{"compound": "monoclinic hafnium oxide", "system": "silver interstitial (Ag(i)), charge +2, spin 1/2, about Ci symmetry, nucleus: O with 1 Ag at 2.07 Å and 3 Hf at 2.13 to 2.23 Å, 2.07 Å from the atom with the most spin, mean of 2 alike", "method": "DD-PBE0 on HSE06 geometries", "a_iso(¹⁷O) [MHz]": -30.1, "electron–nuclear dipolar coupling constant T for ¹⁷O (A∥ = A_iso + 2T) [MHz]": -26.7, "¹⁷O quadrupole coupling constant [MHz]": -4.41, "local spin population from Voronoi analysis [electrons]": 0.153}